Task: estimate the MACE-MPA-0 (machine-learned potential) result for CuAuO2 (#166).
Answer: volume per atom 14.6 Å^3/atom

Task: estimate the GGA-PBEsol result for Sr3Au6Zn3AlGa2 (F222) (-1.5% biaxial strain in the (010) plane).
Answer: volume per atom 20.8 Å^3/atom

Task: estimate the HSE06+D3(BJ) result for HfGeSeTe3 (#36).
Answer: calculated smallest valence-to-conduction band gap at the same k-point 1.125 eV

Q: What does WC give for Mn2HgGa (P4/mmm) (on the lattice of Mn2ZnGa)?
A: The net spin moment is 1.23 Bohr magnetons per atom.

Task: estimate the rSCAN result for PbSnGe3Si (#9).
Answer: density of states N(E) averaged over approximately E_F ± 0.4 eV 0.059 states/eV per atom

Task: estimate the r²SCAN result for CrPd2 (P21/m) (+2.4% biaxial strain in the (001) plane, other dimensions held).
Answer: density of states N(E) averaged over approximately E_F ± 0.4 eV 1.007 states/eV per atom and largest local magnetic moment (spin contribution) 3.493 μB

Q: What does GFN1-xTB (tight binding) give for Al3InP3As (#156) (using the GaAl3P3As cell parameters)?
A: The Hill-averaged shear modulus G_H is 26.88 GPa, the isotropic Young's modulus in the Voigt–Reuss–Hill (VRH) scheme is 72.73 GPa, the elastic stiffness constant C11 is 122.8 GPa, the elastic stiffness constant C12 is 70.42 GPa, the elastic stiffness constant C13 is 52.95 GPa and the elastic stiffness constant C33 is 142.6 GPa.

Q: What does GGA-PBEsol give for TaK2Br6 (#225)?
A: The volume per atom is 30.6 Å^3/atom.

Q: What does EAM (force field) give for PtCoFe2 (#187)?
A: The volume per atom is 12.0 Å^3/atom.

Q: What does PBEsol+DMFT give for SnNiAu2 (#123)?
A: The maximum long-time d-shell magnetic moment in the paramagnetic phase is 0.337 μB, the max. instantaneous d moment is 0.980 μB and the mass enhancement m*/m is 1.687.

Q: What does PET-OMat-S (machine-learned potential) give for UCoP2 (I4/mmm)?
A: The bulk modulus K is 125 GPa.

Q: What does r²SCAN give for CsKCuBrCl6 (P42/mmc)?
A: The reciprocal of the direction-averaged inverse hole effective mass is 0.614 m₀ and the configurational energy (I-4m2 ordering taken as zero) is -0.342 meV atom⁻¹.

Task: estimate the SevenNet-l3i5 (machine-learned potential) result for Be2CuScTe4 (I-42m) (on the lattice of Be2CuGaTe4).
Answer: Hill-averaged shear modulus G_H 15.55 GPa, isotropic Young's modulus in the Voigt–Reuss–Hill (VRH) scheme 42.85 GPa, elastic stiffness constant C11 70.46 GPa, elastic stiffness constant C12 51.24 GPa, elastic stiffness constant C13 52.40 GPa and elastic stiffness constant C33 72.31 GPa

Q: What does r²SCAN give for InSb (#187) (using the InBi cell parameters)?
A: The average nearest-neighbor distance at the 12-coordinate Sb site is 3.481 Å.

Task: estimate the vdW-DF-C09 result for VTiHfS6 (#149).
Answer: net spin moment 0.11 Bohr magnetons per atom

Task: estimate the PET-MAD-S 1.6+D3(BJ) (machine-learned potential) result for C6H14P4O4Te2 (#2) (-1.2% equibiaxial strain in (001)).
Answer: average in-plane stress (tensile positive) -0.300 GPa